Within DD-r2SCANH, Se replacing Br (Se_Br) (next to 2 Tl) in Cs₂Tl₃Br₅ in C2/m, no. 12 (site fraction 1/15) is found to have a calculated HOMO-LUMO gap of 2.538 eV, a net spin magnetisation per cell of 1 μ_B and a largest local magnetic moment (spin contribution) of 0.367 μ_B.

S replacing Cl (S_Cl) (site 1 of 2) in Rb₂VF₂Cl₄ in C2/m, no. 12 (site fraction 1/16) was studied in GGA-PBEsol, where its calculated HOMO-LUMO gap equals 0.378 eV.

A neutral Sn self-interstitial (Snᵢ) in ordered Sn₀.₁Si₀.₉ in I4̄, no. 82 (calculated in a cell of 30 atoms) was studied in DD-r2SCANH, where its calculated HOMO-LUMO gap equals 0.000 eV.

Within PBE0, a neutral Sr interstitial in NaSrVF6 in P312 (27-atom cell) (remark: doubtful: the k-mesh, or the interpolation on it, may be too coarse) is found to have a calculated HOMO-LUMO gap of 0.519 eV.

Within GGA-PBEsol, Sn replacing Sb (Sn_Sb) (site 2 of 4) in GaAl₇As₄Sb₄ in R3m, no. 160 (site fraction 1/12) is found to have a calculated HOMO-LUMO gap of 0.000 eV.

Ga replacing Sn (Ga_Sn) (site 1 of 2) in HfSn₂PtSe₈ in P3m1, no. 156 (site fraction 1/6) was studied in SCAN+rVV10, where its calculated HOMO-LUMO gap equals 0.000 eV.

A neutral P self-interstitial (Pᵢ) in RbNa₂Cu₃P₂ in R3̄m, no. 166 (calculated in a cell of 32 atoms) was studied in r2SCAN meta-GGA, where its calculated HOMO-LUMO gap equals 0.000 eV.

Within HLE17, Nb4AsP3 in Pc (remark: doubtful) is found to have a calculated HOMO-LUMO gap of 0.000 eV.